First-principles data

ordered CdS0.5Se0.5 in P3m1, no. 156, neutral point defect Vac_{S} (site 3 of 3), 36-atom simulation cell, with respect to the elemental phases
functional: PET-OMat-S (machine-learned potential)
formation energy E_f: 2.71 eV

ordered Ge0.9Sn0.1 in R3m, no. 160, neutral point defect Vac_{Ge} (site 6 of 9), 30-atom simulation cell, Sn-rich chemical potentials
functional: r²SCAN
remark: doubtful: it includes the strain energy of another functional's geometry
formation energy E_f: 3.02 eV

hcp yttrium, neutral point defect Y_{i}, 36-atom simulation cell, with respect to the elemental phases
functional: MEAM (force field)
formation energy E_f: 3.47 eV

ordered Sn0.125Si0.375Ge0.5 in Pm, no. 6, neutral point defect Vac_{Ge} (next to 2 Ge and 2 Sn), 32-atom simulation cell, with respect to the elemental phases
functional: AM05
remark: doubtful: it includes the strain energy of another functional's geometry
formation energy E_f: 1.08 eV